Simulation summary

CH₂CHCHNC* → CH₂CHCH* + CN* on Ni-terminated δ-Ni₂Si(100) (b < a < c) / RPBE//rev-vdW-DF2 / barrier height from the adsorbed reactant to the transition state 1.11 eV
reaction Ru(C6H6)(chd)(g) + 31/2 O2(g) → Ru(s) + 12 CO2(g) + 7 H2O(g), chd: 1,3-cyclohexadiene / CCSD(T) with measured sublimation enthalpies / ΔH(298 K) of reaction -69.58 eV
indium gallium zinc oxide (ZnInGaO₄) in #160, Zn-site Hf (HfZn), ordered model, charge +2, no free-carrier scattering, 1e20 defects/cm³ / PBEsol (partly with r2SCAN force constants) + T-matrix and Boltzmann transport (remark: the same calculation in r2SCAN missed its lab check on dopants that give free carriers; the defect's scattering is probably a little low; the real, disordered material conducts heat much less well) / in-plane (⊥ c) lattice thermal conductivity at 300 K 19.7 W/m-K / κph(300 K) along c 15.7 W/m-K
outward F diffusion at Al(111), 2.0 F atoms/nm², from its most stable site 2.15 to 4.3 Å deep to that up to 2.15 Å deep / rev-vdW-DF2 + harmonic transition-state theory (remark: not checked against measurements) / log₁₀(k/s⁻¹) at 200 °C 6.4 / log₁₀(k/s⁻¹) at 300 °C 7.5 / log₁₀(k/s⁻¹) at 400 °C 8.2
regular O atom near the interface of HfO2/SiO2 on Si(001), 1.3 Å into the amorphous SiO2 from interface 1, the upper (001) face of Si against SiO2, total charge +1, reaction: H in a bond of the channel → H on the interface's O / DFT (r2SCAN) (remark: one path at one site in one model; not checked against measurements) / activation energy for the reverse reaction, Ea,r 1.34 eV
monoclinic HfO₂(-111) hydroxylated to 2.3 bridged and 2.3 terminal OH groups/nm², C atom (in C5H13O2Si; bonded to 3 H and C) of the adsorbed product of the step O-H* + Si(nPr)(OMe)3 → O-Si(nPr)(OMe)2* + MeOH, coverage 0.76 per nm² / PBEsol ΔSCF on r2SCAN+rVV10 geometries (remark: not checked against measurements; the product may have lower forms) / core-level C 1s binding-energy shift (relative to C bonded to 3 H and C in gaseous Si(nPr)(OMe)3) -0.53 eV
clean Mo(110), ordered monolayer of the carboxylic acid C13H23F3O2 (R-COOH → RCOO* + ½ H2, R = 12,12,12-trifluorododecyl), 3.58 molecules per nm², 1 per cell / optB88-vdW on rev-vdW-DF2 geometries (remark: not checked against measurements; a carboxylate has bent over, and binds through its carbon too) / grafting energy per molecule from the vapour onto the ungrafted surface (favourable when negative) -3.84 eV
amorphous In-Ga-Zn-O (In:Ga:Zn = 1:1:2), Ga atom (bonded to 4 O; to 5 O without the defect; 2.46 Å from the defect) at an O vacancy holding one H (charge +1; as H on metal; the missing O was bonded to 1 In, 1 Ga and 2 Zn; nearest metals Zn at 2.0 Å, Zn at 2.0 Å, In at 2.2 Å, Ga at 2.5 Å and Zn at 3.4 Å) / DFT (r2SCAN) (remark: not checked against measurements; a learned potential made the glass; without the cell's charged background, about 0.2 eV higher per unit of positive charge; with the core hole its sign may differ) / Ga 1s binding energy shift in the initial-state approximation, relative to the Ga mean in the pristine film 0.59 eV / Ga 1s binding energy shift without final-state effects, relative to the same atom in the absence of the defect 0.17 eV
combined attack of H₃PO₄(aq) and H₃O⁺(aq) that cleaves the Si–N bond in silicon nitride modeled as the cluster Si(NHSiH₃)₃-NH₂, 3 further explicit waters, etchant at 1 mol/L, its parts already together, associative path / PBE0-D3(BJ)/SMD//B3LYP-D4 (remark: this method missed its lab check; in ωB97M-V/SMD it lies below a neighboring minimum, so is no barrier from that side) / Gibbs free energy of the first transition state (Si-O bond formation) relative to the separated reactants at 25 °C -14.0 kJ mol⁻¹
Σ55 (9-52)[11-2] symmetric tilt grain boundary in bcc Nb / PBEsol + Landauer transport (remark: the same calculation in r2SCAN missed its lab check) / area-specific resistance 0.629 fΩ m² / average electron reflection coefficient 54.5 % / area-normalized Landauer conductance 0.8675 ×10¹⁵ S/m²
CHCHCHCHCH(ads) → CHCHCH(ads) + C₂H₂(ads) on RhSi(011) with Si termination, MnP structure type, axes b < a < c / harmonic transition-state theory on r2SCAN+rVV10//rev-vdW-DF2 (remark: the same calculation in rev-vdW-DF2 missed its lab check on barriers) / log10(k1/s⁻¹), forward step, T = 200 °C -0.6 / log10(k1/s⁻¹), forward step, T = 300 °C 1.9 / log10(k1/s⁻¹), forward step, T = 400 °C 3.6 / log10 of the backward rate constant in site⁻¹ s⁻¹ at 300 °C and unit coverages 0.1
clean strained-Si (001) surface (2×1, −1.5% in-plane strain), reaction PH3(g) → PH2* + H* (dissociative adsorption) at the two atoms of one dimer (bare Si and bare Si), 2.29 nm² cell / rev-vdW-DF2//r2SCAN+rVV10 (remark: not checked against measurements) / E_ads of the unreacted molecule (negative = bound) -1.14 eV / reaction energy relative to the separated reactants -2.11 eV